We ran RPBE on diffusion of Mg along the (10-12)[1-210] symmetric tilt GB in hcp Ru (remark: the same calculation in r2SCAN missed its lab check) and found that its excess energy of Mg on a substitutional site over the most favorable Mg configuration there is 0.00 eV, its energy of the Mg–vacancy pair on the Ru lattice sites above the Mg ground-state configuration there is 1.08 eV and its Mg interstitial(cy) energy relative to the Mg ground-state configuration there is 3.47 eV.